1. AgBO2 (001) [No. 15], 7.6 Å thick film: GW (G0W0 from r²SCAN) calculated energy band gap 5.0 eV
2. Mg-Hf-Ir compound MgHf2Ir3 [No. 123], (101) face, 9.0 Å thick film: LDA calculated energy band gap 0.0 eV
3. Sr-Ca-Au-Al compound SrCaAuAl [No. 38]: HSE06 calculated energy band gap 0.0 eV
4. indium gallium aluminum nitride InGaAl2N4 [No. 12], (010) face, 7.5 Å thick film: r²SCAN+D4 calculated energy band gap 0.0 eV
5. Pd-Al compound Pd2Al [No. 62]: HISS+SOC calculated energy band gap 0.0 eV
6. Cu6Pt5PdNi2Co2 [No. 1]: LDA calculated energy band gap 0.0 eV
7. mercury aluminum tin oxide HgAl2SnO6 [No. 148]: HSE06 calculated energy band gap 3.1 eV
8. hafnium zirconium bismuth phosphide Hf3ZrBi2P2 [No. 156], (11-20) face, 9.5 Å thick film: HSE06 calculated energy band gap 0.0 eV